Simulation summary

Ru2NiAl3 (P4/mmm) by DFT-r2SCAN => theoretical band-gap energy 0.0 eV
MgCd₅Te₆ (P2), Bi(Cd) (site 3 of 3), 1 in 10 by DFT (LDA) (remark: doubtful) => total spin moment per cell 0.004 μB, highest spin moment of any atom 0.000 μB
NiCu₂Sn₄ (C2/m) by DFT-PBEsol => incompressibility 94 GPa
Ga₂SiSe (I-42d) by PET-OMAD-S (machine-learned potential) => elastic constant C44 40.76 GPa, max. Γ phonon freq. (computed cell) 402.5 1/cm, ν_VRH 0.271, aggregate compressional wave velocity VP 4.773 km s⁻¹, vt (polycrystal) 2.677 km s⁻¹, elastic-constant Debye temperature TD 312.5 K
KYIn₂Cl₆ (R3), Sr(Y), 1 in 4 by DFT-HSE06 (remark: doubtful: it includes the strain energy of another functional's geometry) => ΔE_sub 1.8 eV
BaRh₂GaAs (100) surface (I4mm), 6.3 Å film by DFT-HSE06 => work function 3.7 eV
Hf₅TiC₆ (P-3m1), neutral Bᵢ, 36-atom cell, from the pure elements by DFT-HSE06 (remark: doubtful: it includes the strain energy of another functional's geometry) => formation energy E_f 1.2 eV
B2 PdIn by HISS => density of states N(E) averaged over approximately EF ± 0.4 eV 0.270 states/eV per atom
TlHfS₂F (010) surface (P2₁/m), 12.7 Å film by DFT-HSE06 => average nearest-neighbor distance ⟨dNN⟩ 2.326 angstrom, film thickness measured between the outermost atomic centers 13.73 angstrom, minimum atomic pair distance r_min 1.905 angstrom
Ti₅TaSb₂ (P-4m2) by PET-MAD-S 1.6 (machine-learned potential) => cell volume per atom 18 Å³ per atom
La₂Mn₂O₃Se₂ (100) surface (I4/mmm), 8.1 Å film by DFT-PBEsol (remark: not the ground state) => work function 3.3 eV
Fe₃As (P6₃/mmc) by MACE-MPA-0 (machine-learned potential) => E_form 0.0 eV/atom
MnFe₂Ga (010) surface (Immm), 10.0 Å film by DFT-r2SCAN => surface energy γ 1.8 J/m²
KLuO₂ (11-20) surface (R-3m), 6.7 Å film by DFT-HSE06 => theoretical direct band gap 3.443 eV
CaMg8Rh4 (C2/m), neutral B interstitial, 26-atom cell by DFT-r2SCAN => density of states N(E) averaged over approximately EF ± 0.4 eV 0.421 states/eV per atom
La3N2S (P-3m1), neutral S vacancy, 24-atom cell by r2SCAN+SOC => density of states N(E) averaged over approximately EF ± 0.4 eV 0.377 states/eV per atom
Ir₃RhAl₄ (I4/mmm), Pb(Al), 1 in 16 by AM05 (remark: doubtful: it includes the strain energy of another functional's geometry) => ΔE_sub 4.4 eV
Ca₂FeIrO₆ (C2/m) by DFT-PBEsol (remark: not the ground state) => density of states N(E) averaged over approximately EF ± 0.4 eV 0.602 states/eV per atom, spin polarisation near the Fermi level -31.63 %, highest spin moment of any atom 1.961 μB
barium disilicide (BaSi₂) (P6/mmm) by r2SCAN-L => density of states N(E) averaged over approximately EF ± 0.4 eV 0.555 states/eV per atom
Sn₃Si₅C₃Ge₅ (Pm) by HISS => density of states N(E) averaged over approximately EF ± 0.4 eV 0.036 states/eV per atom
MgHfCuZn (110) surface (F-43m), 9.0 Å film by HISS => density of states N(E) averaged over approximately EF ± 0.2 eV 0.385 states/eV per atom
SrIr₂CuGa₄ (R-3m) by DFT-PBEsol => cell volume per atom 18 Å³ per atom
Sc₂Mn₃Al (R-3m), Mg(Sc), 1 in 8 by MS-PBEl (remark: doubtful: it includes the strain energy of another functional's geometry) => ΔE_sub 0.8 eV
ordered Sn₀.₂₅Si₀.₂₅Ge₀.₅ (010) surface (Imm2), 13.6 Å film, hydrogen-capped by DFT-HSE06 => conduction band minimum below the vacuum level 3.9 eV
Hf4RuZn3 (P4/mmm) by DFT-PBEsol (remark: without LO-TO splitting) => highest optical phonon frequency at Γ 183 1/cm
ZrPtSi (P63mc) by DFT-HSE06 => density of states N(E) averaged over approximately EF ± 0.4 eV 0.197 states/eV per atom
PdZn5 (P-62m) by DFT-PBEsol => theoretical band-gap energy 0.0 eV
HfRh6Sb (P4/mmm), neutral C interstitial, 32-atom cell, from the pure elements by r2SCAN-L (remark: doubtful: it includes the strain energy of another functional's geometry) => formation energy E_f 0.3 eV
ZrNbTi6Si8 (P2/m) by DFT-r2SCAN => density of states N(E) averaged over approximately EF ± 0.4 eV 0.552 states/eV per atom
Zr₂TiRh₃ (001) surface (Immm), 21.9 Å film by r2SCAN+SOC (remark: doubtful: it includes the strain energy of another functional's geometry) => surface energy γ 1.6 J/m²
InGa3P3As (Cm), neutral P-on-Ga antisite (site 1 of 4), 32-atom cell, from the pure elements by r2SCAN+D4+SOC (remark: doubtful: it includes the strain energy of another functional's geometry) => formation energy E_f 3.0 eV
indium antimonide-I, Pt(In), 1 in 16 by MACE-MPA-0 (machine-learned potential) => ΔE_sub 0.0 eV